Simulation summary

With TASK, we obtain for H interstitial near the Si(001) interface with Si₄O₅N₂ (4.3 Å deep in the amorphous Si₄O₅N₂ measured from interface #1, number of bonds: 1 to N for charge +1 e, 1 to Si for charge -1 e) (remark: one site in one model; the same calculation in HSE06 missed its lab check) a transition level above valence band of Si (+1/-1) of 0.37 eV.
Calculations on the band of the Si-O stretch of OH bonded to Si (mixed with the bend of OH bonded to Si; one mode per cell) at the reacting site after the step Hf-O-H* + SiH3(NiPr2) → Hf-O-SiH3* + HNiPr2 (earlier: HfCl4 binds at O-H and loses Cl as HCl, then H2O replaces the grafted group's Cl with OH, releasing HCl (three times)) on low-cristobalite SiO₂(101) (single-silanol coverage: 4.9 nm⁻²) (1.6 nm² supercell) with GGA-PBEsol (remark: not checked against measurements; the product may have lower forms) yield an infrared intensity (per cell, field normal to the surface) of 160 km/mol.
With transition-state theory on r²SCAN+rVV10, we obtain for the reaction O-H* + HfCp2Cl2 → O-Hf(C5H5)2Cl* + HCl (HfCp2Cl2 = dichlorobis(cyclopentadienyl)hafnium) at a full inhibitor layer of aniline (bound by aniline + OH* → C6H6N* + H2O; 4.2 per nm²) on amorphous HfO₂ film surface with an areal OH density of 6.7/nm² (10 Pa gas pressure, 1.19 nm² cell) (remark: not checked against measurements; from a constrained structure, not a true saddle; one patch of a glass that a learned potential made; with estimated vibrations) a log10 of the prefactor of the reaction from the adsorbed state in s⁻¹ (250 °C) of 13.4 and a log10 of the rate constant of the reaction from the adsorbed state in s⁻¹ (250 °C) of -29.2.
With transition-state theory on r²SCAN+rVV10, we obtain for the reaction RuO4 → RuO3* + O* at a full inhibitor layer of hexanethiol (bound by HexSH → C6H13S* + ½ H2; 5.7 per nm²), less one molecule per cell, on bare Ru(0001) surface (10 Pa gas pressure, 1.57 nm² cell) (remark: not checked against measurements; an unconfirmed saddle; with estimated vibrations) a log10 of the prefactor of the reaction from the adsorbed state in s⁻¹ (250 °C) of 13.2 and a log10 of the rate constant of the reaction from the adsorbed state in s⁻¹ (250 °C) of 12.5.
Calculations on cyclo[C(CHCH3)CHCHCHCH] adsorbed on Ir(111) with optB88-vdW//rev-vdW-DF2 (remark: the same calculation in rev-vdW-DF2 missed its lab check on binding energies) yield a harmonic free energy of adsorption at 10 Pa (200 °C) of -1.95 eV, a harmonic free energy of adsorption at 10 Pa (300 °C) of -1.63 eV and a harmonic free energy of adsorption at 10 Pa (400 °C) of -1.32 eV.
Calculations on H lattice diffusion in bcc Mo with GGA-PBEsol (remark: the same calculation in r2SCAN missed its lab check) yield an activation energy including any defect formation of 0.16 eV.
Calculations on 3C-SiC (F-43m) with Bi on 6.25% of the Si sites (3.0×10²¹ cm⁻³) (periodic array of neutral dopants, at the undoped r2SCAN lattice, no spin-orbit coupling) with r²SCAN (remark: the same calculation in HSE06 missed its lab check) yield a Fermi level above the valence band edge of 2.670 eV, an optical effective mass of the electrons of 0.426 m_e and a unscreened plasma energy of 3.13 eV.
With r²SCAN-D4//ωB97X-D3(BJ), we obtain for the gas-phase dissociative electron attachment e⁻ + BEt3 → BEt2⁻ + C2H5 (remark: not checked against measurements) a thermochemical threshold energy at 0 K of 3.81 eV.
With a collision-limit estimate on ωB97M(2)//PBE0-D3(BJ), we obtain for the gas-phase reaction AuMe3(vtms) → AuMe3 + SiMe3(vinyl) (vtms: vinyltrimethylsilane) (remark: not checked against measurements) a log10 of an upper bound on the high-pressure rate constant in s⁻¹ (200 °C) of 9.5, a log10 of an upper bound on the high-pressure rate constant in s⁻¹ (300 °C) of 11.3 and a log10 of an upper bound on the high-pressure rate constant in s⁻¹ (400 °C) of 12.6.
Calculations on an O atom (bonded to 1 In, 1 Ga and 2 Zn; 3.14 Å from the defect) at an O vacancy holding two H (charge +2; as one H on metal and a hydroxyl; the missing O was bonded to 2 In, 1 Ga and 1 Zn; nearest metals Ga at 1.9 Å, Zn at 2.1 Å, In at 2.3 Å, In at 2.5 Å and Zn at 3.3 Å) in amorphous InGaZnO4 (cooled at 3 K/ps) with HSE06 on r²SCAN geometries (remark: such values missed their lab check; a learned potential made the glass) yield a quadrupole coupling C_Q of ¹⁷O of -3.63 MHz.
With PBEsol + Boltzmann transport, we obtain for D513 Ni2Al3(11-20) with one adsorbed Cl atom per cell (slab cell with in-plane area A = 135 Å^2) (remark: the same calculation in r2SCAN missed its lab check on pure metals) a diffuseness 1 - p of electron scattering (share of drift momentum lost, 0 if specular) of 0.362, an added resistivity times thickness per surface of a thick film (averaged over current directions) of 10.05 μΩ cm nm, an added resistivity times thickness per surface of a thick film (current along [0001]) of 10.64 μΩ cm nm, an added resistivity times thickness per surface of a thick film (current along [1-100]) of 9.46 μΩ cm nm, a diffuse-scattering cross-section per defect of 34.0 Å² and a rise in resistivity times thickness over the clean surface's, scaled to one defect per nm² of 9.45 μΩ cm nm.
Calculations on the point defect Snᵢ in beta-Si₃N₄ (lowest-energy state along the hop path) with GGA-PBEsol (remark: not checked against measurements) yield a lowest principal value of the elastic dipole (positive if it expands the crystal) (charge 0) of 4.9 eV, a middle principal value of the elastic dipole (positive if it expands the crystal) (charge 0) of 13.6 eV and a highest principal value of the elastic dipole (positive if it expands the crystal) (charge 0) of 13.6 eV.
Calculations on the etch step (*Si)SiF3 + H2O(g) → *SiH + SiF3(OH)(g) (H2O breaking the last Si-Si back bond) on Si(111), with one H on each top Si atom (1.15 nm² cell) with ωB97M-V//r²SCAN+rVV10 with a CCSD(T) cluster correction (remark: r2SCAN+rVV10 missed its lab check on barriers) yield an activation barrier (from the adsorbed state) of 1.75 eV, a transition-state energy (relative to the separated reactants) of 1.56 eV, a reverse barrier (from the adsorbed products) of 2.69 eV and an overall barrier (largest rise from any state to a later one, desorption included) of 1.75 eV.
Calculations on an O atom (bonded to 1 In and 3 Zn; 2.91 Å from the defect) at an O vacancy holding one H (charge +1; as H on metal; the missing O was bonded to 3 In and 1 Zn; nearest metals Zn at 1.9 Å, In at 2.2 Å, In at 2.6 Å, In at 2.7 Å and Zn at 2.7 Å) in a-InZnO (In:Zn = 1:1) with r²SCAN (remark: not checked against measurements; a learned potential made the glass; without the cell's charged background, about 0.2 eV higher per unit of positive charge; with the core hole its sign may differ) yield an initial-state O 1s binding-energy shift (relative to its element's mean in the defect-free film) of 0.38 eV and an initial-state O 1s binding-energy shift (relative to the same atom without the defect) of 0.14 eV.
Calculations on the Si(NH₂)-NH + HF reaction (aq, Si–N cleavage, corner site of the Si₄(NH)₆ cage model of silicon nitride, other corners bearing H) (3 additional explicit water molecules, 1 M etchant, associative pathway, not the lowest path found) with LC-ωPBE-D3(BJ)/SMD//B3LYP-D4 (remark: this method missed its lab check; ωB97M-V's Si-N barriers are far below those from measured etch rates) yield a Gibbs energy barrier at 25 °C (largest rise from the reactants or any minimum reached first) of 7.2 kJ/mol.
With r²SCAN+rVV10, we obtain for one Zn atom on free-standing monolayer 1T-PtSe2 with one Se vacancy in the upper face (where it lands from above) a Bader charge of Zn of 0.65 e, a Hirshfeld moment of Zn of 0.11 μB, a net spin moment of 2 μB and a shortest Zn-Pt distance of 2.45 Å.
Calculations on the gas-phase reaction GeMe3(NHtBu) → GeMe3(NH2) + Me2C=CH2 with transition-state theory on ωB97M-V//PBE0-D3(BJ) (remark: not checked against measurements) yield a log10 of the high-pressure rate constant in s⁻¹ (200 °C) of -17.4, a log10 of the high-pressure rate constant in s⁻¹ (300 °C) of -12.0 and a log10 of the high-pressure rate constant in s⁻¹ (400 °C) of -8.2.
With DFT-LDA, we obtain for KNbO₃ in its perovskite form ((001) film, -1% epitaxial strain, P4mm phase, pseudocubic a ≤ b, monodomain, at constant strain and T = 0 K) (remark: the same calculation in r2SCAN+rVV10 missed its lab check; functionals give different space groups; the cell is polar, so this may be a frozen ferroelectric's response; r2SCAN+rVV10 missed a lab check of how strain shifts anatase's soft mode) a polarization induced by 1 MV/cm (normal to the film, in the softer sense) of 2.36 μC/cm² and an energy density stored at 1 MV/cm (normal to the film, in the softer sense) of 1.20 J/cm³.
Calculations on antisite disorder in Ni₅Al₃ in Cmmm, No. 65 (degree of long-range order η = 0.00, 1 for perfect order, 0 for a random alloy, no lattice vibrations, isotropic average) with PBEsol + Kubo-Greenwood (remark: not checked against measurements; a cell changed shape, which a film might not allow) yield a residual resistivity of 62.0 μΩ cm.
Calculations on a Ga atom (neighbours O at 1.84, 1.88, 1.89, 2.00 and 2.24 Å; nearest metal Ga at 2.92 Å; 2.05 Å from the defect) at an O vacancy (charge +1; the missing O was bonded to 2 In and 2 Ga; nearest metals Ga at 2.1 Å, In at 2.2 Å, In at 2.2 Å, Ga at 2.6 Å and Ga at 3.1 Å) in amorphous In-Ga oxide (In:Ga = 1:5) with r²SCAN (remark: not checked against measurements; a learned potential made the glass; this method's Ga and In couplings were 30 to 70% too small in two measured radicals; the isotropic part lacks core polarization; this form is never the stable one in HSE06) yield an isotropic ⁶⁹Ga hyperfine coupling of 102 MHz, a principal ⁶⁹Ga hyperfine value (smallest in size) of 94.0 MHz, a principal ⁶⁹Ga hyperfine value (middle in size) of 96.0 MHz and a principal ⁶⁹Ga hyperfine value (largest in size) of 116 MHz.
With r²SCAN, we obtain for the point defect Si_O in ZrO₂ in P4₂/nmc, No. 137 (remark: this charge state isn't settled) a local moment on the Si atom (charge -3, in its PAW sphere) of 0.01 μB.
Calculations on the CH₃NH₂* fragmentation step giving CH₃* + NH₂* on a HfN(100) slab with an Hf/N mixed termination with optB88-vdW//rev-vdW-DF2 (remark: not checked against measurements; the program warned about an electronic state) yield a reaction energy (each species adsorbed separately) of -1.15 eV.
With HSE06 on r²SCAN geometries, we obtain for an O atom (neighbours Ga at 1.87 Å (which has 3 O), Ga at 1.88 Å (4 O), In at 2.21 Å (6 O); 2.9 Å from the defect) at an O vacancy (charge +1; the missing O was bonded to 3 In and 1 Ga; nearest metals Ga at 1.8 Å, In at 2.3 Å, In at 2.6 Å, In at 2.7 Å and Ga at 3.6 Å) in amorphous In-Ga oxide (In:Ga = 1:1) (remark: not checked against measurements; a learned potential made the glass; this form is never the stable one in HSE06) an isotropic ¹⁷O hyperfine coupling of -61.1 MHz, a principal ¹⁷O hyperfine value (smallest in size) of -50.0 MHz, a principal ¹⁷O hyperfine value (middle in size) of -50.2 MHz and a principal ¹⁷O hyperfine value (largest in size) of -83.0 MHz.
With a collision-limit estimate on PBE0-D3(BJ), we obtain for the gas-phase reaction Zn(acac)2(NHMe2) → Zn(acac)2 + HNMe2 (acac: acetylacetonato) (remark: not checked against measurements; at the collision or kT/h limit) a log10 of an upper bound on the high-pressure rate constant in s⁻¹ (300 °C) of 13.1 and a log10 of an upper bound on the high-pressure rate constant in s⁻¹ (400 °C) of 13.1.
With GGA-PBEsol, we obtain for wurtzite Al₀.₇₅Sc₀.₂₅N doped with Si (12.5% of cation sites), charge-compensated by cation vacancies (4.17% of cation sites) (zero external stress, random alloy modelled by one Al₂₈Sc₁₂Si₆N₄₈ SQS) (remark: the same calculation in r2SCAN+rVV10 missed its lab check) an optical permittivity perpendicular to c of 5.28 and an optical permittivity along c of 5.51.
Calculations on the product complex of the gas-phase silylation Ru(EtCp)2 + SiH4 → Ru(EtCp)(SiH3) + EtCpH (singlet; EtCpH: 1-ethylcyclopentadiene) with ωB97M-V//ωB97X-D3(BJ) (remark: not checked against measurements) yield an enthalpy at 298 K relative to the separated reactants of 46.0 kJ/mol.
With HSE, we obtain for Si on Ru's site in a stack of amorphous HfO2 between Ru(0001) electrodes (site in the electrode's interface layer (interface 1), CN(Hf) = 1, CN(Ru) = 9, 10.5×10¹³ cm⁻²) (remark: one site in one model; run without spin; only its sign was checked against measurements) a shift of the electron barrier (positive if the effective work function rises) of -0.08 eV.
With HSE06-D3(BJ)//r²SCAN+rVV10, we obtain for the etch step (*Ge)(*GeH)(*Si)Si(OH) + HF(g) + H2O(g) → (*Ge)(*GeH)SiF(OH) + *SiH + H2O(g) (HF breaking the Si-Si back bond, with H2O as the proton's relay) on Si0.5Ge0.5(100), with OH on each dimer's Si and H on its Ge, on alternate sides of the row (at the Si that starts bonded to O at 1.66, Si at 2.36, Ge at 2.40 and Ge at 2.47 Å, whose 2.36 Å bond breaks, 1.22 nm² cell) (remark: not checked against measurements; one random arrangement of the alloy) a co-adsorption energy of both molecules before reaction (negative if bound) of -1.22 eV.
With rev-vdW-DF2, we obtain for the NBN/Rh(211) adsorption system a net Bader charge on the adsorbate of -0.95 e, a work function change on adsorption (one adsorbate per 1.07 nm²) of 0.17 eV and a highest harmonic wavenumber of the adsorbate of 1227 cm-1.
Calculations on AlH3(N(CH3)3) adsorbed on Al-terminated Al3Ta(110) with r²SCAN+rVV10//rev-vdW-DF2 (remark: the same calculation in rev-vdW-DF2 missed its lab check on binding energies) yield a harmonic free energy of adsorption at 10 Pa (200 °C) of -0.48 eV, a harmonic free energy of adsorption at 10 Pa (300 °C) of -0.20 eV and a harmonic free energy of adsorption at 10 Pa (400 °C) of 0.07 eV.
Calculations on Ti(CH₃)₂Cl₂* + H* → Ti(CH₃)Cl₂* + CH₄* on Al-terminated Al₃Ti(110) with RPBE//rev-vdW-DF2 (remark: this method puts whole depositions too far uphill) yield a reaction energy (each species adsorbed separately) of -0.65 eV.
Calculations on the point defect W_Al in CuAl in C2/m, No. 12 (Al 4i site having Cu as its 1NN at 2.43 Å, cell setting with β = 125°) with PBEsol + defect scattering theory (remark: not checked against measurements) yield a residual resistivity in the dilute limit (averaged over directions) of 42.2 μΩ cm per at.%.